Calculated properties

Calculations on C10H7N3 in P-1, No. 2 (-1.2% biaxial strain in the (010) plane) with rVV10 yield a strain energy of 0.242 meV per atom and an average in-plane stress (tensile positive) of -0.314 GPa.
With GFN1-xTB (tight binding), we obtain for In1 P1 (+4.5% shear strain between [001] and [110]) a strain energy of 5.646 meV per atom and a shear stress of 1.522 GPa.
Calculations on Sb2Te3 in P-3m1 (+1% uniaxial strain along [1-100]) with SCAN+rVV10 yield a strain energy of 0.584 meV per atom and a uniaxial normal stress (compression negative) of 0.568 GPa.
With DFT (r2SCAN), we obtain for Ag1 Cu1 Ge1 Hg1 S4 in I-4, No. 82 (-3% uniaxial strain along [100]) a strain energy of 2.343 meV per atom and a uniaxial normal stress (compression negative) of -1.119 GPa.
Calculations on stannite Cu2HgSnSe4 (-2% biaxial strain in the (001) plane) with AM05 yield a strain energy of 3.566 meV per atom and an average in-plane stress (tensile positive) of -1.159 GPa.
With DFT-PBEsol, we obtain for HfTiMo2O10 in P-1 (+2.4% uniaxial strain along [001]) a strain energy of 6.279 meV per atom and a uniaxial normal stress (compression negative) of 5.327 GPa.
With DFT (r2SCAN), we obtain for Cr3Si-type Mo3Si (-1.5% biaxial strain in the (001) plane) a strain energy of 12.29 meV per atom and an average in-plane stress (tensile positive) of -9.047 GPa.
Calculations on TiAu4 in I4/m (+1% biaxial strain in the (001) plane) with HSEsol yield a strain energy of 0.390 meV per atom and an average in-plane stress (tensile positive) of 0.467 GPa.
Calculations on Mn1 Sn2 in I4/mcm, No. 140 (+0.8% uniaxial strain along [001]) with DFT-PBEsol yield a strain energy of 0.651 meV per atom and a uniaxial normal stress (compression negative) of 1.373 GPa.
With r²SCAN+D3(BJ), we obtain for Hf1 Se6 Ti1 Zr1 in Cm, No. 8 (+2% uniaxial strain along [100]) a strain energy of 3.295 meV per atom and a uniaxial normal stress (compression negative) of 2.252 GPa.
Calculations on Fe1 Ru2 V5 in I4/mmm, No. 139 (+1% uniaxial strain along [001]) with MACE-MPA-0 (machine-learned potential) yield a strain energy of 1.019 meV per atom and a uniaxial normal stress (compression negative) of 2.488 GPa.
With PET-OMat-S (machine-learned potential), we obtain for Ga2 Mo1 in P6_222, No. 180 (-0.75% biaxial strain in the (0001) plane) a strain energy of 1.726 meV per atom and an average in-plane stress (tensile positive) of -2.057 GPa.
Calculations on As1 Cu1 Zn1 in P6_3mc, No. 186 (-3% biaxial strain in the (11-20) plane) with SevenNet-0 (machine-learned potential) yield a strain energy of 10.45 meV per atom and an average in-plane stress (tensile positive) of -3.276 GPa.
Calculations on Cr3 Ni1 in Pm-3n, No. 223 (-1% biaxial strain in the (001) plane) with PET-OMat-S (machine-learned potential) yield a strain energy of 3.152 meV per atom and an average in-plane stress (tensile positive) of -4.499 GPa.
With EAM (force field), we obtain for C14 TaCo2 in P6_3/mmc, No. 194 (+4.5% uniaxial strain along [11-20]) a strain energy of 13.72 meV per atom and a uniaxial normal stress (compression negative) of 7.136 GPa.
With PET-OMat-S (machine-learned potential), we obtain for Al2 Ga2 In1 P5 in I-4m2, No. 119 (-3% biaxial strain in the (001) plane) a strain energy of 15.43 meV per atom and an average in-plane stress (tensile positive) of -3.897 GPa.
Calculations on As1 In4 N1 P2 in Pm, No. 6 (-3% biaxial strain in the (100) plane) with DFT-PBEsol yield a strain energy of 20.23 meV per atom and an average in-plane stress (tensile positive) of -4.751 GPa.
With PET-OMAD-S (machine-learned potential), we obtain for Al1 Co2 Sn2 in P-3m1, No. 164 (+1% biaxial strain in the (10-10) plane) a strain energy of 2.180 meV per atom and an average in-plane stress (tensile positive) of 2.178 GPa.
Calculations on B4 C1 Cl6 O1 in R3m, No. 160 (+4.5% shear strain between [11-20] and [0001]) with DFT (LDA) yield a strain energy of 0.476 meV per atom and a shear stress of 0.176 GPa.
With SevenNet-l3i5+D3(BJ) (machine-learned potential), we obtain for cotunnite-type CdF2 (+1% biaxial strain in the (010) plane) a strain energy of 0.976 meV per atom and an average in-plane stress (tensile positive) of 1.247 GPa.
Calculations on Ge1 Nb1 in Immm, No. 71 (+1.5% uniaxial strain along [100], other dimensions held) with PET-MAD-S 1.6 (machine-learned potential) yield a strain energy of 1.772 meV per atom and a uniaxial normal stress (compression negative) of 2.140 GPa.
With PET-OMat-S (machine-learned potential), we obtain for kesterite Cu2ZnGeS4 in I-4 (-3% uniaxial strain along [110], other dimensions held) a strain energy of 7.331 meV per atom and a uniaxial normal stress (compression negative) of -4.155 GPa.
Calculations on POI3 in Pmn21 (+1% uniaxial strain along [001]) with rev-vdW-DF2 yield a strain energy of 0.029 meV per atom and a uniaxial normal stress (compression negative) of 0.074 GPa.
Calculations on Ag6 Co3 Cu6 Ru1 in Pm, No. 6 (+1% uniaxial strain along [100]) with PET-OMat-S (machine-learned potential) yield a strain energy of 0.504 meV per atom and a uniaxial normal stress (compression negative) of 1.152 GPa.